| Formula | System | Functional | Remark | ²⁷Al isotropic hyperfine coupling constant [MHz] | b(²⁷Al) = (A_∥ − A_iso)/2 [MHz] |
|---|---|---|---|---|---|
| w-aluminum nitride | complex formed by a Ge dopant on an Al site and a Zr dopant on an Al site, charge -1, spin 1/2, about Cs symmetry, nucleus: Al with 4 N at 1.85 to 1.90 Å, 3.34 Å from the atom with the most spin, mean of 2 alike | DD-PBE0 on HSE06 geometries | the isotropic part lacks core polarization | 22.2 | 1.37 |